Within PW91, niobium substituting for tungsten (NbW) (site 1 of 2) in MoWS3Se [P3m1, No. 156] (on 1 of 6 sublattice sites) (remark: doubtful: it includes the strain energy of another functional's geometry) is found to have a substitution energy of -0.72 eV.
Within PET-OMat-S (machine-learned potential), germanium substituting for aluminum (GeAl) in intermetallic CoAl [P4/mmm, No. 123] (1-in-16 doping, with -0.5% equibiaxial strain parallel to (001)) is found to have a substitution energy of 0.95 eV.